r2SCAN+rVV10 predicts that monoclinic ZrSiS₄ (space group P2/m) has an enthalpy of mixing ΔH_mix from the P3̄m1 end members SiS₂ and ZrS₂ of 142.8 meV per atom.